With r2SCAN+rVV10, we obtain for Hf3VS8 (space group C2/m) a current spin polarization of 97 %.
Calculations on RbIr(PO4)2 (space group R-3) with r2SCAN yield a current spin polarization of -100 %.
Calculations on RuCl2F5 (space group P-1) with r2SCAN+rVV10 yield a current spin polarization of 94 %.
Calculations on K3CeU3Se8 (space group R-3m) with r2SCAN+rVV10 yield a current spin polarization of 100 %.
With r2SCAN+rVV10, we obtain for Rb2MnU2Se6 (space group C2/m) a current spin polarization of 100 %.
With r2SCAN+rVV10, we obtain for Cs2CrPu2Se6 (space group C2/m) a current spin polarization of 100 %.
Calculations on Cs3Mn2Br8 (space group R-3m) with r2SCAN+U+rVV10 yield a current spin polarization of 100 %.
Calculations on Li3Ce3TiS8 (space group R-3m) with r2SCAN yield a current spin polarization of 99 %.
Calculations on RaGdMn2O5 (space group P4/mmm) with r2SCAN+U yield a current spin polarization of 0.0 %.
Calculations on Ba2PtS3 (space group Immm) with r2SCAN+rVV10 yield a current spin polarization of -7 %.
Calculations on CsPdPu2S4 (space group Cmcm) with r2SCAN yield a current spin polarization of 71 %.
Calculations on Li4V3(CO3)6 (space group P-1) with r2SCAN+U yield a current spin polarization of 100 %.
Calculations on CsEuAg2Te4 (space group P4mm) with r2SCAN+rVV10 yield a current spin polarization of -33 %.
Calculations on Ta4MoOSe9 (space group R3m) with r2SCAN+rVV10 yield a current spin polarization of -25 %.
Calculations on Mn2FeF8 (space group I-42m) with r2SCAN+U yield a current spin polarization of 100 %.
Calculations on Tl3Ce2VSe6 (space group C2/m) with r2SCAN+rVV10 yield a current spin polarization of 100 %.
With r2SCAN+U, we obtain for SrNbV2O8 (space group P-3m1) a current spin polarization of 100 %.
Calculations on BaAgCu2F8 (space group I-4) with r2SCAN+U yield a current spin polarization of 100 %.
Calculations on Rb2U2TiSe6 (space group C2/m) with r2SCAN+rVV10 yield a current spin polarization of 100 %.
Calculations on Ce2AgO2S2 (space group P-3m1) with r2SCAN yield a current spin polarization of 100 %.
With r2SCAN+rVV10, we obtain for YPu2I6 (space group C2/m) a current spin polarization of -38 %.
With r2SCAN+rVV10, we obtain for V3WTe7Se (space group R3m) a current spin polarization of 92 %.
Calculations on Cs3IBr (space group P21/m) with r2SCAN+rVV10 yield a current spin polarization of 27 %.
Calculations on K3Li2AlF9 (space group P-3m1) with r2SCAN yield a current spin polarization of -100 %.